Computed values

According to PBEsol, cubic AlRh2Li [No. 225] has a volume of 12.5 Å³ per atom.
At the HSE06 level, tetragonal Zn3Mg2S4Se [No. 119] shows a calculated band gap of 3.48 eV.
At the r²SCAN level, orthorhombic Ga2Al2PAs3 [No. 25] shows a density of 4.200 g/cm³, a mean distance to the nearest neighbour of 2.426 Å, a lattice constant a of 3.975 Å, a lattice constant b of 3.976 Å, a lattice constant c of 11.23 Å and a mean distance from the Al site to its 4 nearest neighbours of 2.432 Å.
At the LDA level, orthorhombic SnIrCoMn [No. 47] shows a magnetic moment of 1.04 μB per atom.
According to r²SCAN, Sn6S2Se3Te [C2/m] (on the lattice of Pb6S2Se3Te) has a calculated band gap of 0.00 eV.
At the HSE12s level, trigonal Pd2Pt [No. 164] (+2% (0001) biaxial strain) shows a volume of 15.1 Å³ per atom.
At the rev-vdW-DF2 level, PdPtBr6 [R-3] shows a volume of 25.4 Å³ per atom.
According to r²SCAN, SrAl2C2 [P-3m1] has a density of 3.893 g/cm³, a mean distance to the nearest neighbour of 2.237 Å, a lattice constant a of 3.519 Å, a lattice constant c of 6.587 Å and a mean distance from the Sr site to its 12 nearest neighbours of 3.017 Å.
At the r²SCAN+rVV10 level, trigonal Al4Ga2N5P [No. 156] (+2.25% (11-20) biaxial strain) shows a calculated band gap of 0.00 eV.
According to r²SCAN, hexagonal NbTiGeC [No. 187] has a volume of 13.8 Å³ per atom.
According to GW (G0W0 from r²SCAN), rhombohedral Y2ZnGeO6 [No. 148] has a calculated smallest direct gap of 6.166 eV.
At the HSE06 level, trigonal Al2SrSi2O8 [No. 147] shows a calculated smallest direct gap of 6.838 eV.
At the PET-OMat-S (machine-learned potential) level, rhombohedral CrBiF6 [No. 148] (remark: doubtful: it relaxed to a cell whose proportions differ from the given one's by over 8%) shows a lowest optical phonon at the zone centre (negative if imaginary) of 84.30 cm⁻¹.
According to PBEsol, hexagonal W3Zr3Ge2Si [No. 189] has a formation energy of -0.52 eV per atom.
At the MS2 level, triclinic Al2Na2Se3S [No. 1] shows a calculated band gap of 3.46 eV.
At the r²SCAN level, Mg4PdTl [I422] shows a density of states within about 0.2 eV of the Fermi level of 0.343 states/eV per atom.
According to MACE-MPA-0 (machine-learned potential), LaScAs [P4/nmm] has a lowest optical phonon at the zone centre (negative if imaginary) of 61.56 cm⁻¹.
According to HSE06+D3, In2TeS4 [C2/m] (-0.75% biaxial strain in the (001) plane) has a calculated band gap of 1.77 eV.
At the PBEsol level, tetragonal Ga2ZrSi [No. 123] (remark: without LO-TO splitting) shows a highest zone-center phonon of 305 cm⁻¹.
At the GW (G0W0 from HSE06) level, calcite (CaCO3) shows a calculated band gap of 8.71 eV.
According to r²SCAN, tetragonal InGaAg2S4 [No. 82] has a volume of 23.0 Å³ per atom.
At the PBEsol level, orthorhombic Pt3AlTa [No. 63] shows a lowest optical phonon at the zone centre (negative if imaginary) of -37.24 cm⁻¹.
At the PBEsol level, tetragonal NbNaK2O4 [No. 82] (remark: doubtful) shows a hole mass (harmonic mean over directions) of 4.309 m_e.
According to TPSS, rhombohedral C2GeSi2 [No. 166] (remark: doubtful: it includes the strain energy of another functional's geometry) has a formation energy of 0.83 eV per atom.
At the r²SCAN level, rhombohedral GaAl3P2Bi2 [No. 160] (+0.75% (0001) biaxial strain) shows a volume of 26.2 Å³ per atom.
At the HSE06 level, Y2AsTe [R-3m] (on the lattice of Y2PTe) shows a calculated band gap of 0.00 eV.
According to HSE06, orthorhombic Ru2B [No. 58] has a formation energy of -0.04 eV per atom.
According to r²SCAN, tetragonal PtLaSi [No. 109] (-0.5% (001) biaxial strain) (remark: without LO-TO splitting) has a highest zone-center phonon of 325 cm⁻¹.
According to PBEsol, tetragonal Al2Cu2PtIrTa2 [No. 115] (in the unit cell of Zr2IrPtCu2Al2) has a density of states within about 0.2 eV of the Fermi level of 0.409 states/eV per atom.
According to PBEsol, orthorhombic CuCo3Ti4 [No. 47] has a magnetic moment of 0.10 μB per atom.
At the rVV10 level, monoclinic Ti4HfS10 [No. 12] (-0.8% (001) biaxial strain) (remark: without LO-TO splitting) shows a highest zone-center phonon of 353 cm⁻¹.
According to PBEsol, rhombohedral Ga3InPAs3 [No. 160] (ε_[1-100] = +3%, uniaxial) has a lowest optical phonon at the zone centre (negative if imaginary) of 40.33 cm⁻¹.